When (0001)-oriented wurtzite Al<sub>0.67</sub>Sc<sub>0.33</sub>N between short-circuited nitrogen-terminated TiN(111) electrodes (film thickness: 8 cation planes, alloy order: zigzag minority-cation chains, electrodes: rock-salt TiN strained to the film, interfaces: abrupt, single domain, plane order: tail to head of P) is calculated with r2SCAN+rVV10 (remark: not checked against measurements; the electrode is strained by up to 5.6%), the mean cation Bader charge in cation plane 1 is 2.24 e, the mean cation Bader charge in cation plane 2 is 2.24 e, the mean cation Bader charge in cation plane 3 is 2.23 e, the mean cation Bader charge in cation plane 4 is 2.23 e, the mean cation Bader charge in cation plane 5 is 2.23 e and the mean cation Bader charge in cation plane 6 is 2.23 e.

We ran r2SCAN+rVV10 on rescaled rev-vdW-DF2 geometries on one ruthenium atom substituting for silicon in the uppermost plane of the silicon-terminated (112) face of tetragonal WSi<sub>2</sub> (structural relaxation displaces ruthenium from the site) (remark: the same calculation in rev-vdW-DF2 missed its lab check on pure metals) and found that its substitution energy (Ru taken from solid Ru, Si returned to solid Si) is 1.24 eV and its segregation energy (from the like site 4.4 Å deep, negative if this site is favored) is -1.35 eV.

We ran ωB97M-V//ωB97X-D3(BJ) on the reaction ZrClBr<sub>2</sub>(g) + e⁻ → ZrBr<sub>2</sub>⁺(g) + Cl⁻(g) + e⁻ (remark: not checked against measurements) and found that its thermochemical threshold energy at 0 K is 8.80 eV.

We ran ωB97M-V//r2SCAN+rVV10 on the reaction N-H* + HfCp(OMe)3 → N-Hf(C5H5)(OMe)2* + MeOH (HfCp(OMe)3 = (cyclopentadienyl)trimethoxohafnium) on amorphous Si3N4 with 4.3 NH2 and 4.3 NH per nm² (1.16 nm² cell) (remark: not checked against measurements; its edge-sharing tetrahedra may be unusually reactive; one patch of a glass that a learned potential made; the slab has a lower form) and found that its reaction energy (from the separated reactants to the adsorbed products) is -0.66 eV, its reaction energy (from the separated reactants to the separated products) is -0.23 eV and its desorption energy of the gaseous product is 0.43 eV.

When the reaction phenol → OPh* + H* (by O-H scission, opening one of the surface's Si-O bonds) on methylated amorphous SiO<sub>2</sub> as a model for SiOCH, with 2.8 Si–CH<sub>3</sub> nm⁻² and 1.4 OH nm⁻² (lateral cell area: 1.45 nm²) is calculated with HSE06-D3(BJ)//r2SCAN+rVV10 (remark: r2SCAN+rVV10 missed its lab check on barriers; one patch of a glass that a learned potential made; the slab may have a lower form), the activation barrier (from the adsorbed state) is 1.19 eV and the transition-state energy (relative to the separated reactants) is 0.26 eV.

When a ferroelectric Pca2_1 Hf<sub>0.5</sub>Zr<sub>0.5</sub>O<sub>2</sub>(001) film sandwiched between Mo(110) electrodes under short-circuit conditions (8 cation planes thick, ordered alloy, bcc Mo strained to fit the film, abrupt single-domain model, polarization counted from cubic fluorite, with Al in place of all the outermost cations and 1/2 O removed for each outermost cation at its top interface, polarized away from the top interface, at the interface that the polarization points away from) is calculated with r2SCAN+rVV10 (remark: not checked against measurements; the film reconstructed here), the areal density of contacts from the film's O to the electrode's Mo is 11.4 per nm², the shortest length of contacts from the film's O to the electrode's Mo is 2.06 Å, the mean length of contacts from the film's O to the electrode's Mo is 2.14 Å, the areal density of contacts from the film's Al to the electrode's Mo is 10.1 per nm², the shortest length of contacts from the film's Al to the electrode's Mo is 2.76 Å and the mean length of contacts from the film's Al to the electrode's Mo is 3.04 Å.

When a single H atom adsorbed on a free-standing β-arsenene monolayer is calculated with r2SCAN+rVV10 (remark: such values missed their lab check), the transition level above valence band (+1/0) is 0.67 eV, the transition level below conduction band (+1/0) is 1.25 eV, the transition level relative to the vacuum level (+1/0) is -4.99 eV, the transition level above valence band (0/-1) is 1.51 eV, the transition level below conduction band (0/-1) is 0.41 eV and the transition level relative to the vacuum level (0/-1) is -4.16 eV.

We ran r2SCAN with semicore states on an O atom (bonded to 2 Ga and 2 Zn at 1.83 to 2.49 Å) in amorphous gallium zinc oxide with an atomic Ga:Zn ratio of 2:1 (defect-free quenched configuration #2) (remark: such values missed their lab check; a learned potential made the glass) and found that its quadrupole coupling C_Q of ¹⁷O is -3.96 MHz.

We ran RPBE//r2SCAN+rVV10 on the ligand transfer O* + CF4 → O-CF3* + F*, which hands F to a top Al atom (originally bonded to 3 O) on bare α-Al2O3(0001) (1.37 nm² cell) (remark: not checked against measurements; other bonds change too) and found that its reverse barrier is 3.86 eV.

When the gas-phase dissociation GeH2Et⁺ → GeH2 + C2H5⁺ is calculated with ωB97M-V//ωB97X-D3(BJ) (remark: not checked against measurements), the dissociation energy at 0 K is 2.80 eV.

When Ti on an inner site of S in free-standing monolayer TiS3 is calculated with DFT-HSE06 (remark: such values missed their lab check), the transition level above valence band (+2/+1) is -0.02 eV, the transition level below conduction band (+2/+1) is 1.11 eV and the transition level relative to the vacuum level (+2/+1) is -5.79 eV.

When gaseous WHF4⁺ (singlet, cation of: tetrafluorohydridotungsten) is calculated with ωB97X-D3(BJ), the largest F-W-H angle is 116 degrees.

We ran binary-encounter-Bethe (BEB) theory on Hartree-Fock orbitals with an ωB97M-V threshold on gaseous AlCl3(C2H4) (name: trichloro(ethylene)aluminium) (remark: not checked against measurements) and found that its peak total electron-impact ionization cross section is 16.3 Å² and its electron energy at the peak of the ionization cross section is 71 eV.

We ran PBEsol on HSE06 geometries on interstitial Au in diamond cubic Si (space group Fd-3m) (charge 0, spin 1/2, about Td symmetry, nucleus: Si with 4 Si at 2.35 to 2.44 Å and 1 Au at 2.77 Å, 2.77 Å from the atom with the most spin, mean of 6 alike) (remark: this charge is never the stable one; probably depends on the cell's size; the isotropic part lacks core polarization) and found that its isotropic ²⁹Si hyperfine coupling a is -22.0 MHz and its axial ²⁹Si hyperfine coupling b (A∥ = a + 2b) is 0.21 MHz.

We ran vdW-DF2 on AlMe2Cl adsorbed on bare Ta(110) (coverage 0.81 per nm², intact) (remark: at best metastable, as a reacted form is lower in r2SCAN+rVV10) and found that its shortest bond from adsorbate Cl to surface Ta is 2.52 Å.

When Al (aluminium) (space group Fm-3m, cubic) (pulled along [100] under a steady isostatic pressure of 8 GPa, otherwise free to deform, stress and strain zeroed after pressurization) is calculated with DFT-r2SCAN (remark: past the first instability in r2SCAN), the strain enthalpy (at 17.5% tensile strain) is 151.9 meV/atom, the strain enthalpy (at 20% tensile strain) is 190.6 meV/atom, the strain enthalpy (at 22.5% tensile strain) is 232.2 meV/atom, the strain enthalpy (at 25% tensile strain) is 276.3 meV/atom, the strain enthalpy (at 27.5% tensile strain) is 322.2 meV/atom and the strain enthalpy (at 30% tensile strain) is 369.4 meV/atom.

We ran transition-state theory on optB88-vdW//r2SCAN+rVV10 on the reaction [C6H6N]* + MoCl5 → Cl* + [C6H6N]MoCl4 at a full inhibitor layer of aniline (bound by aniline + OH* → C6H6N* + H2O; 2.7 per nm²) on native oxide of molybdenum, modeled as amorphous MoO<sub>3</sub> with 4.1 OH per nm² (1.46 nm² supercell, gas pressure 10 Pa) (remark: not checked against measurements; a structure isn't fully relaxed; from a constrained structure, not a true saddle; one patch of a glass that a learned potential made; with estimated vibrations) and found that its log10 of the net rate per site in s⁻¹, ignoring competing reactions (250 °C) is -3.7, its log10 of the net rate per site in s⁻¹, ignoring competing reactions (400 °C) is -3.0 and its log10 of the net rate per site in s⁻¹, ignoring competing reactions (550 °C) is -2.5.

We ran RPBE + Boltzmann transport on Cu3Sn (space group P63/mmc) (remark: the same calculation in r2SCAN missed its lab check) and found that its electron mean free path at 295 K, as ρλ over the phonon-limited resistivity (along a) is 11.9 nm, its electron mean free path at 295 K, as ρλ over the phonon-limited resistivity (along c) is 13.5 nm, its current-weighted electron mean free path at 295 K (along a) is 12.3 nm and its current-weighted electron mean free path at 295 K (along c) is 14.2 nm.

We ran harmonic transition-state theory on optB88-vdW//rev-vdW-DF2 on the reaction MoCpCl* → Mo(Cp)* + Cl* on Mo(110) (remark: the same calculation in rev-vdW-DF2 missed its lab check on barriers) and found that its log10 of the forward rate constant in s⁻¹ (200 °C) is 8.9, its log10 of the forward rate constant in s⁻¹ (300 °C) is 9.6, its log10 of the forward rate constant in s⁻¹ (400 °C) is 10.1 and its log10 of the backward rate constant in s⁻¹ (300 °C, per site at unit coverages) is 10.4.

When a lone ruthenium adatom on a pseudomorphic Pt monolayer film on Ir(111) is calculated with r2SCAN+rVV10 (remark: the added element's arrangement is assumed), the distance to the nearest Pt atom (at its lowest site) is 2.54 Å, the height above the clean surface's outermost atom (at its lowest site) is 1.98 Å, the Bader charge (at its lowest site) is 0.50 e, the magnitude of its Hirshfeld spin moment (at its lowest site) is 2.90 μB and the energy in the hcp hollow less that in the fcc hollow is 0.046 eV.

We ran DFT-PBEsol on substoichiometric polar Pca2_1 HfO<sub>2</sub> with uncompensated oxygen vacancies occupying 1.56% of the O sublattice (Hf<sub>32</sub>O<sub>63</sub> cell at zero stress, most favorable ferroelectric switching path found without constraints in 32 formula units) (remark: not checked against measurements; a path that begins at a vacancy wasn't tried) and found that its switching barrier is 59.3 meV per formula unit.

When the gas-phase dissociation GaMe2 → GaMe + CH3 is calculated with PBE0-D3(BJ)//ωB97X-D3(BJ) (remark: not checked against measurements), the bond dissociation energy at 0 K is 1.45 eV.

When the GaFCl + Cl⁺ + 2e⁻ channel in the electron ionization of gas-phase GaFCl<sub>2</sub> is calculated with B2GP-PLYP-D3(BJ)//ωB97X-D3(BJ) (remark: not checked against measurements), the thermochemical threshold energy at 0 K is 16.98 eV.

We ran scalar-relativistic MP2 on a two-atom system of uncharged Ag and Pb in free space (energies in the center-of-mass system, collision at zero impact parameter, lowest state found) (remark: not checked against measurements) and found that its distance of closest approach (at 300 eV) is 1.021 Å.

We ran transition-state theory on optB88-vdW//r2SCAN+rVV10 on the reaction O-[C3H9Si]* + MoO2Cl2 → O-MoO2Cl* + [C3H9Si]Cl at a full inhibitor layer of (dimethylamino)trimethylsilane (bound by SiMe3(NMe2) + H* → SiC3H9* + C2H7N; 3.4 per nm²), less one molecule per cell, on amorphous InGaZnO4 with 6.9 OH per nm² (1.16 nm² cell, gas at 10 Pa) (remark: not checked against measurements; an unconfirmed saddle; one patch of a glass that a learned potential made; other bonds change too; the slab has a lower form; with estimated vibrations) and found that its log10 of the net rate per site in s⁻¹, ignoring competing reactions (250 °C) is -6.2, its log10 of the net rate per site in s⁻¹, ignoring competing reactions (400 °C) is -4.7 and its log10 of the net rate per site in s⁻¹, ignoring competing reactions (550 °C) is -3.8.

When gaseous CHFClI⁺ (doublet, cation of: chlorofluoroiodomethane) is calculated with ωB97X-D3(BJ), the C-H distance is 1.088 Å, the C-F distance is 1.310 Å, the C-Cl distance is 1.745 Å, the C-I distance is 2.177 Å, the Cl-C-F angle is 114 degrees and the Cl-C-H angle is 113 degrees.

When O at an interstitial site in amorphous In-Ga-Zn oxide (In:Ga:Zn = 2:3:1 at. ratio) (peroxide site, bond lengths at q = 0: O(1)–In 2.13 Å, O(1)–In 2.19 Å, O(2)–Ga 2.00 Å, O(2)–Zn 2.01 Å) is calculated with DD-PBE0 (remark: a learned potential made the glass; not checked against measurements, and a related check on crystals missed; one site in one model), the transition level below conduction band (0/-2) is 1.26 eV and the transition level above valence band (0/-2) is 2.43 eV.

When H<sub>2</sub> adsorbate on the unpassivated Ta-terminated θ-TaN(0001) surface (coverage 1.12 per nm², reacted: split into 2 × H (on Ta), 1 H-H bond opened) is calculated with vdW-DF2 (remark: the same calculation in r2SCAN+rVV10 missed its lab check; the surface is metastable, as it has a lower form), the reactive adsorption energy from the gas (negative if exothermic) is -2.17 eV.

We ran HSE06 on r2SCAN geometries on an O atom (bonded to 2 In and 2 Zn at 2.01 to 2.18 Å) in amorphous indium zinc oxide with an atomic In:Zn ratio of 1:1 (defect-free quenched configuration #3) (remark: such values missed their lab check; a learned potential made the glass) and found that its quadrupole coupling C_Q of ¹⁷O is 2.70 MHz.

We ran r2SCAN-D4//ωB97X-D3(BJ) on the MoBr<sub>3</sub>⁺ + Br + 2e⁻ channel in electron ionization of gaseous MoBr<sub>4</sub> (remark: not checked against measurements) and found that its thermochemical threshold energy at 0 K is 11.56 eV.

When ZnO (wurtzite), Cd content 25% of cation sites ((0001) film, equibiaxial strain +2%, one SQS realization, cell contents Zn<sub>36</sub>Cd<sub>12</sub>O<sub>48</sub>) is calculated with DFT-r2SCAN (remark: not checked against measurements), the static permittivity perpendicular to c (at fixed strain) is 10.09 and the static permittivity along c (at fixed strain) is 11.29.

When the [Fe(C<sub>2</sub>H<sub>3</sub>N<sub>3</sub>)(H<sub>2</sub>O)<sub>5</sub>]2+ cation in aqueous media (octahedral, quintet, ligand bound by 1 ring N, protonated at ring N; ligand, in any protonation state: 1,2,4-triazole) is calculated with ωB97M-V/SMD//B3LYP-D4 with no outer waters, the Wiberg bond order from Fe to the ligand's ring N is 0.22, the lowest Wiberg bond order from Fe to water is 0.15 and the highest Wiberg bond order from Fe to water is 0.16.